DFT results

Compound	Symmetry	Case	Method	Result
L12 VIr$_3$	-	-	rMS-RPBEl	density of states within about 0.4 eV of the Fermi level 0.584 states/eV per atom
TiPdGe	P-62m, hexagonal	Sb-for-Pd substitution (Sb$_{Pd}$), doped with 11.1% antimony	GGA-PBEsol	density of states within about 0.4 eV of the Fermi level 0.691 states/eV per atom
Hf$_2$ZrVSe$_8$	P2/m, monoclinic	neutral vacant Hf site (Va$_{Hf}$) (site 2 of 2), 24-atom supercell	r2SCAN+D3(BJ)	density of states within about 0.4 eV of the Fermi level 0.360 states/eV per atom; spin polarisation near the Fermi level 45.94 %; largest spin moment on one atom 1.486 μB
Ge5SiC	Imm2	-	GGA-PBEsol	density of states within about 0.4 eV of the Fermi level 0.122 states/eV per atom; shear modulus (Hill average) 54.45 GPa; Young's modulus (Hill average) 135.7 GPa; Poisson's ratio (Hill average) 0.246; Vickers hardness (empirical estimate) 8.222 GPa
MoAl5	P6322	Pd substituting for Al (site 3 of 3), 1 in 40	optB88-vdW	density of states within about 0.4 eV of the Fermi level 0.257 states/eV per atom
Ag$_6$Al$_5$	Cm, monoclinic	Ge-for-Al substitution (Ge$_{Al}$) (next to 4 Ag and 8 Al), 1/15 substitution	LDA	density of states within about 0.4 eV of the Fermi level 0.317 states/eV per atom
delafossite PtCoO$_2$	-	Lu-for-Pt substitution (Lu$_{Pt}$), 1/7 substitution	GGA-PBEsol	density of states within about 0.4 eV of the Fermi level 0.289 states/eV per atom
Co2Pt6Ni	Fmmm	-	LDA	density of states within about 0.4 eV of the Fermi level 1.268 states/eV per atom; spin polarisation near the Fermi level -35.54 %; largest spin moment on one atom 1.949 μB
SnPt$_4$Se$_{10}$	P-3m1, trigonal	neutral vacant Se site (Va$_{Se}$) (site 4 of 5), 45-atom supercell	r2SCAN+D3(BJ)	density of states within about 0.4 eV of the Fermi level 0.206 states/eV per atom
TiPdNiSn	F-43m, cubic	neutral vacant Pd site (Va$_{Pd}$), 32-atom supercell	HISS	density of states within about 0.4 eV of the Fermi level 0.390 states/eV per atom
ZrVNi	Amm2, orthorhombic	-	MS1	density of states within about 0.4 eV of the Fermi level 1.129 states/eV per atom
Nb$_3$CN$_2$	Cmc2$_1$, orthorhombic	-	GGA-PBEsol	density of states within about 0.4 eV of the Fermi level 0.343 states/eV per atom
YPd$_4$P$_2$	C2/m, monoclinic	-	GGA-PBEsol	density of states within about 0.4 eV of the Fermi level 0.405 states/eV per atom
MgY$_2$Rh$_3$	P-3m1, trigonal	Pd-for-Rh substitution (Pd$_{Rh}$) (next to 4 Mg and 4 Y), 1/18 substitution	r2SCAN+SOC	density of states within about 0.4 eV of the Fermi level 0.331 states/eV per atom
IrRh	R-3m, rhombohedral	neutral vacant Rh site (Va$_{Rh}$), 32-atom supercell	r²SCAN	density of states within about 0.4 eV of the Fermi level 1.126 states/eV per atom
Mg$_3$CuAl$_3$Ge$_2$	P31m, trigonal	Sb-for-Ge substitution (Sb$_{Ge}$), 1/6 substitution	GGA-PBEsol	density of states within about 0.4 eV of the Fermi level 0.285 states/eV per atom